Au2Sn2Sb in Cmc21, (010) surface, 12.6 Å film
functional: PBEsol
surface energy: 0.5 J/m2